Computed values

At the r²SCAN on HSE06 geometries level, In on Si's site next to a vacancy of Si in diamond cubic Si (Fd-3m) (charge -2, spin 1/2, about C2h symmetry, nucleus: Si with 4 Si at 2.36 to 2.38 Å, 3.94 Å from the atom with the most spin, mean of 4 alike) shows a net spin on the atom (in its Voronoi cell) of 0.011 electrons.